First-principles data

With LDA, we obtain for the (110) facet of Co2AlSi (space group No. 123) (3.8 Å thick film) (remark: doubtful: it includes the strain energy of another functional's geometry) a surface energy of 2.43 J/m2.

Calculations on the (110) facet of Sc2NiIn2Sn4 (space group No. 65) (12.4 Å thick film) with r²SCAN yield a density of states within about 0.2 eV of the Fermi level of 0.470 states/eV per atom.

With BEEF-vdW, we obtain for antiperovskite tetramanganese nitride a density of states within about 0.4 eV of the Fermi level of 1.295 states/eV per atom, a spin polarisation near the Fermi level of 24.00 % and a largest spin moment on one atom of 3.491 μB. Experimentally, Mn4N (Pm-3m) has an ordered moment of 3.85 μB (ε, for Mn, 77 K, Mn I site, neutron diffraction).

With r²SCAN, we obtain for the (10-10) facet of In2Ga4As3Sb3 (space group No. 157) (19.1 Å thick film) a surface energy of 0.49 J/m2.

With r2SCAN-L, we obtain for InBi4Te7 (space group No. 164) a density of states within about 0.4 eV of the Fermi level of 0.214 states/eV per atom.

With r²SCAN, we obtain for the (110) facet of Ti2MoMn3 (space group No. 123) (6.2 Å thick film) (remark: doubtful) a net moment of 0.78 μB/atom.

With r2SCAN+rVV10, we obtain for Ti2ZrMoS8 (space group No. 12) a density of states within about 0.4 eV of the Fermi level of 0.292 states/eV per atom, a spin polarisation near the Fermi level of 71.87 % and a largest spin moment on one atom of 1.322 μB.

With r²SCAN, we obtain for S on the O site in zircon-type bismuth vanadate (1 in every 24 substituted) a theoretical widest gap near the Fermi level of 2.603 eV and a theoretical gap between filled and empty levels of 2.603 eV.

With HISS, we obtain for the (10-10) facet of Hf2Mn3Ge (space group No. 194) (12.8 Å thick film) (remark: doubtful: it includes the strain energy of another functional's geometry) a surface energy of 1.86 J/m2.

With PBEsol, we obtain for the (110) surface of Ag3Cu (space group P4/mmm) (6.0 Å film) a surface energy of 1.21 J/m2.

With PBEsol, we obtain for a neutral interstitial H atom in sodium yttrium oxide (NaYO2) (space group No. 15) (32-site supercell) a largest shift of a host atom of 0.317 Å.

With LDA, we obtain for LaLuGa2O6 (space group No. 155) a hole mass (harmonic mean over directions) of 1.701 m_e.